DFT results

formula & system & functional & remark & result \\
\hline
Ti(cyclo[CCHCHCHCH])Cp adsorbed on N/Ti-terminated TiN(100) & - & rev-vdW-DF2 & - & net Bader charge on the adsorbate -0.22 e; work function change on adsorption (one adsorbate per 1.34 nm²) -0.03 eV; highest harmonic wavenumber of the adsorbate 3166 cm-1 \\
surface-bound B atom on Al-terminated Al₃Ta(110) & - & rev-vdW-DF2 & - & net Bader charge on the adsorbate -2.13 e; work function change on adsorption (one adsorbate per 1.4 nm²) 0.13 eV; highest harmonic wavenumber of the adsorbate 492 cm-1 \\
SiCl₄ adsorbed on the bare (111) facet of Ir & coverage 0.98 per nm², intact & r2SCAN+rVV10 & at best metastable, as a reacted form is lower in r2SCAN+rVV10 & net Bader charge on the adsorbate -0.17 e; work function change on adsorption -0.07 eV \\
SiH₃(NiPr₂) bound to hydroxylated monoclinic HfO₂(1̄11), areal OH densities: terminal 2.3/nm², bridging 2.3/nm² & coverage 0.76 per nm², intact & r2SCAN+rVV10 & - & net Bader charge on the adsorbate 0.23 e; vacuum level shift on adsorption -0.29 eV \\
InMe3 adsorbed on bare θ-TaN(0001), ending in Ta & coverage 1.12 per nm², intact & r2SCAN+rVV10 & the surface is metastable, as it has a lower form; at best metastable, as a reacted form is lower in r2SCAN+rVV10 & net Bader charge on the adsorbate -0.11 e; work function change on adsorption -1.49 eV \\
AlMe2(OiPr) adsorbed on Si(100)-(2×1), with one H on each dimer atom & coverage 0.85 per nm², intact & r2SCAN+rVV10 & at best metastable, as a reacted form is lower in r2SCAN+rVV10 & net Bader charge on the adsorbate 0.00 e; vacuum level shift on adsorption 0.25 eV \\
NF₃ adsorbed on the bare (111) facet of Rh & coverage 1.01 per nm², intact & r2SCAN+rVV10 & at best metastable, as a reacted form is lower in r2SCAN+rVV10 & net Bader charge on the adsorbate -0.16 e; work function change on adsorption -0.12 eV \\
HCl adsorbed on Ge(111), with one H on each top Ge atom & coverage 0.80 per nm², intact & r2SCAN+rVV10 & - & net Bader charge on the adsorbate -0.03 e; vacuum level shift on adsorption 0.28 eV \\
phenol adsorbed on bare RuAl(110) & coverage 1.00 per nm², intact & r2SCAN+rVV10 & - & net Bader charge on the adsorbate -0.69 e; work function change on adsorption -0.87 eV \\
adsorbed CHNC on Ni(111) & - & rev-vdW-DF2 & - & net Bader charge on the adsorbate -0.73 e; work function change on adsorption (one adsorbate per 0.85 nm²) -0.06 eV; highest harmonic wavenumber of the adsorbate 2935 cm-1 \\
NHCH₂CH₂N on the mixed aluminum/nickel-terminated NiAl (110) surface & - & rev-vdW-DF2 & - & net Bader charge on the adsorbate -1.97 e; work function change on adsorption (one adsorbate per 0.94 nm²) -0.76 eV; highest harmonic wavenumber of the adsorbate 3340 cm-1 \\
atomic Si adsorbed on Si-terminated C49-TiSi2(021) (axes a < c < b) & - & rev-vdW-DF2 & - & net Bader charge on the adsorbate 0.03 e; work function change on adsorption (one adsorbate per 1.36 nm²) 0.01 eV; highest harmonic wavenumber of the adsorbate 340 cm-1 \\
GaEt3 adsorbed on bare W(110) & coverage 0.88 per nm², intact & r2SCAN+rVV10 & at best metastable, as a reacted form is lower in r2SCAN+rVV10 & net Bader charge on the adsorbate -0.53 e; work function change on adsorption -0.96 eV \\
HNMe2 adsorbed on Ru(0001), with a full layer of H in fcc hollows & coverage 0.99 per nm², intact & r2SCAN+rVV10 & - & net Bader charge on the adsorbate 0.13 e; work function change on adsorption -0.98 eV \\
cyclo[CCCCHCHCH] adsorbate on the Al-terminated (110) surface of Al₃Ti & - & rev-vdW-DF2 & - & net Bader charge on the adsorbate -2.75 e; work function change on adsorption (one adsorbate per 1.4 nm²) -0.33 eV; highest harmonic wavenumber of the adsorbate 3088 cm-1 \\
trimethyl(pyrrolidino)silane adsorbed on amorphous Al2O3 with 7.2 OH per nm² & coverage 0.90 per nm², intact & r2SCAN+rVV10 & one small patch, and a learned potential made the glass; the surface is metastable, as it has a lower form; a bond of the surface opens & net Bader charge on the adsorbate 0.03 e; vacuum level shift on adsorption -0.99 eV \\
atomic H adsorbed on fluorinated bixbyite Y2O3(111), with 9.3 F per nm² & coverage 0.52 per nm² & r2SCAN+rVV10 & a self-trapped state could be lower; the gap nearly closes, so it's sensitive to the cell and method; one of several forms of this termination & net Bader charge on the adsorbate 0.56 e; vacuum level shift on adsorption -1.02 eV; magnitude of the adsorbate's Hirshfeld spin moment 0.01 μB \\
SiH2 adsorbed on Si-terminated ZrSi2(021) (axes c < a < b) & - & rev-vdW-DF2 & - & net Bader charge on the adsorbate -0.27 e; work function change on adsorption (one adsorbate per 0.92 nm²) -0.29 eV; highest harmonic wavenumber of the adsorbate 2126 cm-1 \\
Hf(NH2)Cl3 adsorbed on Hf/N-terminated HfN(100) & - & rev-vdW-DF2 & the program warned about an electronic state & net Bader charge on the adsorbate -0.85 e; work function change on adsorption (one adsorbate per 1.03 nm²) 0.36 eV; highest harmonic wavenumber of the adsorbate 3423 cm-1 \\
AlMe2Cl adsorbed on dried amorphous SiO2, with strained, exposed Si and 1.4 free OH per nm² & coverage 0.69 per nm², intact & r2SCAN+rVV10 & one small patch, and a learned potential made the glass; the surface is metastable, as it has a lower form; at best metastable, as a reacted form is lower in r2SCAN+rVV10 & net Bader charge on the adsorbate 0.10 e; vacuum level shift on adsorption -0.28 eV \\
Zr(NMe2)4 adsorbed on hydroxylated monoclinic ZrO2(-111), with 4.5 bridging OH per nm² & coverage 0.75 per nm², intact & r2SCAN+rVV10 & a bond of the surface opens & net Bader charge on the adsorbate 0.07 e; vacuum level shift on adsorption -0.36 eV \\
SiMe2(NMe2)2 adsorbed on bare β-Ga2O3(010) & coverage 0.73 per nm², intact & r2SCAN+rVV10 & the surface is metastable, as it has a lower form; at best metastable, as a reacted form is lower in r2SCAN+rVV10 & net Bader charge on the adsorbate 0.29 e; vacuum level shift on adsorption -1.77 eV \\
SiClI₂ on the Ru/Si-terminated CsCl-type RuSi(110) surface & - & rev-vdW-DF2 & - & net Bader charge on the adsorbate 0.01 e; work function change on adsorption (one adsorbate per 0.97 nm²) -0.20 eV; highest harmonic wavenumber of the adsorbate 520 cm-1 \\
adsorbed CC(O)CHC(CF₂)O on Cu(111) & - & rev-vdW-DF2 & - & net Bader charge on the adsorbate -1.32 e; work function change on adsorption (one adsorbate per 0.9 nm²) 1.09 eV; highest harmonic wavenumber of the adsorbate 3068 cm-1 \\
HfCl₄* on bixbyite In₂O₃(111) fluorinated to 10.1 F per nm² & coverage 0.56 per nm², intact & r2SCAN+rVV10 & one of several forms of this termination; a bond of the surface opens & net Bader charge on the adsorbate 0.16 e; vacuum level shift on adsorption 0.56 eV \\
WCl6 adsorbed on bare Mo(110) & coverage 0.89 per nm², intact & r2SCAN+rVV10 & at best metastable, as a reacted form is lower in r2SCAN+rVV10 & net Bader charge on the adsorbate -1.49 e; work function change on adsorption 0.68 eV; magnitude of the adsorbate's Hirshfeld spin moment 1.97 μB \\
CCHCHC adsorbed on Al-terminated θ-CuAl2(001) & - & rev-vdW-DF2 & - & net Bader charge on the adsorbate -3.79 e; work function change on adsorption (one adsorbate per 1.46 nm²) 0.03 eV; highest harmonic wavenumber of the adsorbate 3003 cm-1 \\
CNH adsorbed on Si/Ti-terminated Ti5Si3(0001) & - & rev-vdW-DF2 & the program warned about an electronic state & net Bader charge on the adsorbate -1.41 e; work function change on adsorption (one adsorbate per 1.44 nm²) -0.17 eV; highest harmonic wavenumber of the adsorbate 3347 cm-1 \\
aniline adsorbed on β-Si3N4(0001) with 6.0 NH2 and 6.0 NH per nm² & coverage 0.67 per nm², intact & r2SCAN+rVV10 & - & net Bader charge on the adsorbate -0.04 e; vacuum level shift on adsorption 0.54 eV \\
WF₆ on the bare MgO(100) surface & coverage 0.71 per nm², intact & r2SCAN+rVV10 & a bond of the surface opens & net Bader charge on the adsorbate -0.53 e; vacuum level shift on adsorption 0.98 eV \\
SiFN(CH₃)₂/IrSi(011), Si-terminated, axes b < a < c & - & rev-vdW-DF2 & - & net Bader charge on the adsorbate 0.49 e; work function change on adsorption (one adsorbate per 1.57 nm²) -0.54 eV; highest harmonic wavenumber of the adsorbate 3031 cm-1 \\
adsorbed BN on Si-terminated tetragonal MoSi₂(112) & - & rev-vdW-DF2 & - & net Bader charge on the adsorbate -1.74 e; work function change on adsorption (one adsorbate per 1.24 nm²) 0.19 eV; highest harmonic wavenumber of the adsorbate 1162 cm-1 \\